Simulation summary

| crystal | space group | case | theory | remark | result | experimental value |
|---|---|---|---|---|---|---|
| orthorhombic Hf$_{2}$S | Cmcm | S-site Br, -0.75% (11$\bar{2}$0) epitaxial strain, dopant fraction 1/8 | DFT-PBE | - | density of states within about 0.4 eV of the Fermi level 0.475 states/eV per atom | - |
| Hf2CN | P2/m | - | DFT-r2SCAN | - | lattice constant a 5.599 Å; lattice constant b 3.235 Å; lattice constant c 7.928 Å | - |
| trigonal ordered Cd$_{0.5}$Zn$_{0.5}$O | P3m1 | neutral Cd vacancy defect (site 1 of 3), 36-atom supercell, referenced to the pure elements | DFT-PBEsol | - | formation energy 4.80 eV | - |
| orthorhombic ordered Si$_{0.5}$Ge$_{0.5}$ | Pmna | neutral Si antisite on the Ge site, 32-atom simulation cell, -3% equibiaxial strain parallel to (001) | DFT-PBEsol | - | mean outward shift of the defect site's first shell of neighbours -0.040 Å; largest shift of a host atom 0.042 Å | - |
| hexagonal ordered Ta$_{0.5}$Nb$_{0.5}$N(11$\bar{2}$0) surface | P$\bar{6}$m2 | 5.9 Å slab | DFT (LDA) | - | work function 4.04 eV | - |
| monoclinic BaScGa$_{8}$(010) surface | C2/m | 6.9 Å slab | DFT-PBEsol | - | mean distance to the nearest neighbour 2.682 Å; distance between the film's outermost nuclei 4.882 Å; shortest distance between two atoms 2.535 Å | - |
| WMoSTe3 | P3m1 | Nb substituting for Mo, 1 in 4 | rev-vdW-DF2 | doubtful | substitution energy -0.98 eV | - |
| K2S | Fm-3m | (111) surface, 12.5 Å film | DFT (LDA) | - | calculated smallest direct gap 2.297 eV | - |
| rhombohedral MgAl | R$\bar{3}$m | - | MS2 | - | density of states within about 0.2 eV of the Fermi level 0.420 states/eV per atom; mean Fermi velocity 11.46 10⁵ m/s | - |
| tetragonal Ba$_{2}$CuHgS$_{4}$ | P4/mmm | neutral Hg vacancy defect, 32-atom supercell, referenced to the pure elements | SevenNet-l3i5 (machine-learned potential) | - | formation energy 1.02 eV | - |
| trigonal HfReSi | P31m | neutral Hf vacancy defect, 27-site supercell | optB88-vdW | - | density of states within about 0.4 eV of the Fermi level 0.525 states/eV per atom | - |
| tetragonal LaNbO$_{4}$(001) surface | - | 8.8 Å slab | DFT-PBE | - | surface energy 0.62 J/m2 | - |
| Zn2C | P42/mnm | - | DFT-PBEsol | - | calculated band gap 0.00 eV | - |
| orthorhombic FeOCl | Pmmn | - | rev-vdW-DF2 | - | magnetic moment 1.30 μB/atom | - |
| rh-In$_{2}$O$_{3}$(0001) surface | - | 9.8 Å slab | DFT-PBEsol | - | electron affinity 5.20 eV | In2O3 (Ia-3): electron affinity = 4.5 eV |
| trigonal Te(0001) surface | P3$_{1}$21 | 6.0 Å slab | DFT (LDA) | - | calculated band gap 0.47 eV | bulk Te (P3121): band gap = 0.33 eV (0 K) |
| tetragonal WGeSi(110) surface | I4mm | 7.0 Å slab | DFT-PBE | - | mean distance to the nearest neighbour 2.552 Å; distance between the film's outermost nuclei 5.126 Å; shortest distance between two atoms 2.498 Å | - |
| cubic La$_{4}$As$_{3}$N | Pm$\bar{3}$m | - | DFT-PBE | - | highest zone-centre vibration of the computed cell 169.5 cm⁻¹ | - |
| tetragonal PbFBr(100) surface | P4/nmm | 4.1 Å slab | HSE06@PBE | - | ionization potential 7.56 eV | - |
| ordered AlSe$_{0.5}$S$_{0.5}$ | - | Se-site I in a sheet, 1 out of 9 | TPSS | doubtful | work function 4.16 eV | - |
| cubic La$_{3}$Co$_{4}$Sn$_{13}$ | Pm$\bar{3}$n | Sn-site Al (12-fold site), 1 out of 26 | DFT-PBEsol | - | density of states within about 0.4 eV of the Fermi level 0.416 states/eV per atom | - |
| hexagonal SiO$_{2}$ | P6$_{3}$22 | O-site As (site 2 of 2), 1 out of 24 | revPBE | - | net spin moment of the cell 1 μB; largest spin moment on one atom 0.844 μB | - |
| YAlSi | Cmcm | (110) surface, 14.9 Å film | PET-OMat-S (machine-learned potential) | - | surface energy 1.31 J/m2 | - |
| rocksalt NbC(001) surface | Fm$\bar{3}$m | 13.5 Å slab | DFT-PBE | - | surface energy 1.36 J/m2 | NbC (Fm-3m): mean surface energy = 2.35 J/m² |